Calculated properties

a (110)-oriented Ag₂HgSI₂ surface (space group Cmc2₁) was studied in r²SCAN+rVV10, where its γ_surf equals 0.23 J/m2.